Simulation summary

* TaHfS2Te2, nanosheet, +0.5% biaxial strain in its plane: GGA-PBEsol average DOS within approximately ±0.2 eV of the Fermi level 0.516 states/eV per atom, strain energy per atom 0.210 meV/atom, mean in-plane 2D stress (positive = tensile) 0.391 N/m
* Ag5CuSn2 (Pm), +2.4% biaxial strain in the (001) plane: GGA-PBEsol average DOS within approximately ±0.2 eV of the Fermi level 0.277 states/eV per atom, strain energy per atom 6.192 meV/atom, average in-plane normal stress (+ tensile, − compressive) 2.404 GPa
* Sc2PI (Fmmm), at 3 GPa: SCAN average DOS within approximately ±0.2 eV of the Fermi level 0.521 states/eV per atom
* InBBi2 (R3m), on the lattice of InBSb2: GGA-PBE average DOS within approximately ±0.2 eV of the Fermi level 0.261 states/eV per atom
* SnGe (Cm), +1% biaxial strain in the (001) plane, other dimensions held: GGA-PBE average DOS within approximately ±0.2 eV of the Fermi level 0.445 states/eV per atom, strain energy per atom 1.771 meV/atom, average in-plane normal stress (+ tensile, − compressive) 1.289 GPa
* MoKAsCl2 (P-6m2): LDA average DOS within approximately ±0.2 eV of the Fermi level 0.303 states/eV per atom, spin polarization near E_F -34.85 %, maximum local spin moment 1.032 Bohr magnetons
* corundum-type Ti2O3 (R-3c), +1% biaxial strain in the (10-10) plane: LDA+U (remark: doubtful) average DOS within approximately ±0.2 eV of the Fermi level 0.221 states/eV per atom
* W3GeSi5 (Imm2): LDA (remark: doubtful) average DOS within approximately ±0.2 eV of the Fermi level 0.116 states/eV per atom